Simulation summary

Na7BiMg2HgTeO12 in C2 by DFT-r2SCAN => mean atomic volume 12.0 A^3/atom
Ni4VO4(PO4)F2 in P2_1/c, no. 14 by r²SCAN+U => mean atomic volume 11.2 A^3/atom
In6Ga in P4/mmm, no. 123 by r²SCAN, from the optical spectrum => plasma frequency of the conduction electrons 7.67 eV
Cu2ZnGaSi2P3S3 in P2, no. 3 by TASK => calculated VBM–CBM gap 1.41 eV